First-principles data

β-Si$_{3}$N$_{4}$(0001) functionalized with NH$_{2}$ at 6.0/nm² and NH at 6.0/nm², band of the bend of NH bonded to two Si (mixed with the wag of NH2 bonded to Si; the lower in wavenumber of 2 such; 9 modes per cell), lateral cell size 1.5 nm² / DFT-PBEsol (remark: not checked against measurements; rough, from few k-points) / in-plane infrared intensity I$_{x}$ + I$_{y}$ per cell 1100 km/mol
Si(110) covered with hydrogen except at the reacting site, band of the umbrella of CH3 bonded to Si (one mode per cell) at the reacting site after the step SiH3CH3(g) → SiH2CH3* + H* (at two bonded surface atoms (bare Si and bare Si)), lateral cell size 1.3 nm² / DFT-PBEsol (remark: not checked against measurements; the product may have lower forms; rough, from few k-points) / in-plane infrared intensity I$_{x}$ + I$_{y}$ per cell 3.1 km/mol
fluorinated wurtzite ZnO(10-10), with 11.9 F per nm², band of the antisymmetric Zn-F stretch of F bonded to three Zn (mixed with the skeletal bend at Zn bonded to four F and O; skeletal bend at Zn bonded to two F and two O; 12 modes per cell), lateral cell size 1.3 nm² / DFT-PBEsol (remark: not checked against measurements; less sure, as it couples to atoms that were held; rough, from few k-points) / in-plane infrared intensity I$_{x}$ + I$_{y}$ per cell 1200 km/mol
surface-hydroxylated α-Al$_{2}$O$_{3}$(0001) with bridge-bonded OH at an areal density of 15.3 nm⁻², band of the O-H stretch of weakly hydrogen-bonded OH bonded to two Al and Hf (2 modes per cell) at the reacting site after the step O-H* + O-HfCl3* → (O)2HfCl2* + HCl (earlier: HfCl4 binds at O-H and loses Cl as HCl), lateral cell size 1.4 nm² / rev-vdW-DF2 (remark: not checked against measurements; the product may have lower forms) / I$_{IR}$ per cell (E ⊥ surface) 41 km/mol
HfO$_{2}$($\bar{1}$11) (monoclinic, clean surface), band of the skeletal bend at Hf bonded to three Cl and two O (mixed with the antisymmetric Hf-O stretch of O bonded to four Hf; antisymmetric Hf-O stretch of O bonded to three Hf; the lower in wavenumber of 2 such; one mode per cell) at the reacting site after the step HfCl4 → HfCl3* + Cl*, lateral cell size 1.3 nm² / rev-vdW-DF2 (remark: not checked against measurements; the product may have lower forms; less sure, as it couples to atoms that were held) / I$_{IR}$ per cell (E ⊥ surface) 0.7 km/mol
GaN(10$\bar{1}$0) passivated with one OH group on every outermost Ga and one H atom on every outermost N, band of the N-H stretch of weakly hydrogen-bonded NH bonded to three Ga (6 modes per cell), lateral cell size 1.0 nm² / rev-vdW-DF2 (remark: not checked against measurements) / I$_{IR}$ per cell (E ⊥ surface) 75 km/mol
Ge(100)-(2×1), with one H on each dimer atom, band of the bend of GeH bonded to three Ge (2 modes per cell) at the reacting site before the step Ge-H* + SiMe3(NMe2) → Ge-SiMe3* + HNMe2, 1.3 nm² cell / DFT-PBEsol (remark: not checked against measurements) / I$_{IR}$ per cell (E ⊥ surface) 0.2 km/mol
amorphous SiO$_{2}$ surface model (OH coverage = 4.1 nm⁻²), band of the rock of CH3 bonded to C (mixed with the C-C stretch of CH2 bonded to C and Si; the lower in wavenumber of 2 such; one mode per cell) at the reacting site after the step O-H* + Si(nPr)Cl3 → O-Si(nPr)Cl2* + HCl, lateral cell size 1.5 nm² / r²SCAN+rVV10 (remark: not checked against measurements; one small patch, and a learned potential made the glass; the product may have lower forms) / I$_{IR}$ per cell (E ⊥ surface) 16 km/mol